HSE06-D3(BJ)//r2SCAN+rVV10 gives the etch step Cl2(g) → Cl (near the surface, with no covalent bond to it) + Cl (on a further Si), with none of the surface's bonds parted (the first reaction of Cl2 near the Si-Si back bond of (*Si)SiCl3; once the site has reacted with 2 Cl2) on Si0.5Ge0.5(100) (2×1) reconstruction with one Cl on each atom of the dimers (1.22 nm² cell) (remark: not checked against measurements; includes the strain of a crowded layer; one random arrangement of the alloy) a reactant adsorption energy before reaction (negative means binding) of -0.23 eV and a reaction energy from the separated reactants to the product of 1.01 eV.

HSE06-D3(BJ)//r2SCAN+rVV10 predicts that the etch step (*O)3Zr(OH) + HCl(g) → (*O)3ZrCl + H2O(g) (HCl replacing OH; Zr in place of the reacting Si atom) on (101) surface of α-cristobalite SiO2 with a single-silanol density of 4.9 nm⁻² (1.63 nm² cell) (remark: not checked against measurements; a lower adsorbed state, with the proton already passed, may exist) has an E_ads of the reactant (negative if bound) of -0.45 eV.